Computed values

Ni6MgAlC2 (space group P4/mmm, no. 123) | DFT-PBE | atomic volume: 11 Å³/atom
ordered Cd0.5Hg0.5S0.5Te0.5 (space group R3m, no. 160), -3% (0001) biaxial strain | DFT-PBE (remark: without LO-TO splitting) | top zone-centre optical mode: 245 1/cm
Sr2AlNbO6 (strontium aluminum niobate) (space group P4/mmm, no. 123), -3% (100) biaxial strain, out-of-plane dimension fixed | DFT-r2SCAN | E_strain: 32.44 meV per atom | avg. in-plane stress (+ = tension): -15.63 GPa
NaMgAs (space group P4/nmm), +2.4% biaxial strain in the (001) plane, other dimensions held | SevenNet-0+D3(BJ) (machine-learned potential) (remark: without LO-TO splitting) | top zone-centre optical mode: 270 1/cm